r²SCAN predicts that hcp Ru(10-10) with 7.6 × 10¹⁴ F atoms/cm², randomly deposited and annealed (mean of 2 samples, cut with its top layer 0.78 Å above the next, 92 Å² surface cell) (remark: not checked against measurements) has a fraction of reflected electrons that keep their in-plane wavevector of 0.51 and a fraction of electrons reflected into another band of 0.61.
PBE0-D3(BJ)/SMD//B3LYP-D4 with no outer waters predicts that the aqueous conversion of [CeCl(H2O)7]³⁺ (square antiprismatic, singlet) to [CeCl(H2O)9]³⁺ (bicapped square antiprismatic, singlet) (balanced by liquid water) (remark: not checked against measurements) has a standard Gibbs energy change at 25 °C of 45.7 kJ/mol.
r²SCAN gives an O atom (bonded to 2 In and 1 Ga; 2.65 Å from the defect) at an O vacancy holding one H (charge +1; as H on metal; the missing O was bonded to 3 Ga; nearest metals Ga at 1.9 Å, Ga at 2.3 Å, Ga at 2.3 Å, Zn at 2.5 Å and Ga at 3.4 Å) in amorphous In-Ga-Zn-O (In:Ga:Zn = 1:2:1) (remark: not checked against measurements; a learned potential made the glass; without the cell's charged background, about 0.2 eV higher per unit of positive charge; with the core hole its sign may differ) an initial-state O 1s binding-energy shift (relative to its element's mean in the defect-free film) of -0.07 eV and an initial-state O 1s binding-energy shift (relative to the same atom without the defect) of 0.18 eV.
PBEsol ΔSCF on r²SCAN+rVV10 geometries gives a C atom (bonded to 3 H and C) of intact adsorbed acetic acid on Rh(111) (clean surface) (coverage 1.01 per nm²) (remark: the hole is probably overscreened in this small cell; a charge-transfer final state, so the main line may lie higher) a core-level C 1s binding energy (from the Fermi level, calibrated to one measured line) of 285.71 eV.
rev-vdW-DF2//r²SCAN+rVV10 predicts that the reaction Zr(tfac)* + 3 F* → Zr vacancy + ZrF3(tfac)(g) (tfac = trifluoroacetylacetonate) at a top Zr atom (originally bonded to 6 F) on (100)-oriented β-ZrF4 surface (1.54 nm² cell) (remark: not checked against measurements) has a desorption energy of the etch product of 3.17 eV.
ωB97M(2) with measured sublimation enthalpies and rev-vdW-DF2's formation energy of the solid predicts that the reaction IrH(PF3)4(g) + 1/2 Si2Cl6(g) + H2(g) → IrSi(s) + 4 PF3(g) + 3 HCl(g) (remark: the same calculation in ωB97M-V missed its lab check) has a reaction enthalpy at 298 K of 3.85 eV.
ωB97M-V//ωB97X-D3(BJ) gives gaseous MoO(OEt)⁻ (triplet, anion of: ethoxooxomolybdenum) (remark: the singlet is spin-contaminated, so the true gap is probably about twice this) an electronic energy of the singlet relative to the triplet of 0.39 eV.
CCSD(T)//ωB97X-D3(BJ) gives the gas-phase dissociative electron attachment e⁻ + CH2NHMe → CH3NHCH + H⁻ (parent molecule: methylaminomethyl radical) (remark: not checked against measurements) a thermochemical threshold energy at 0 K of 2.24 eV.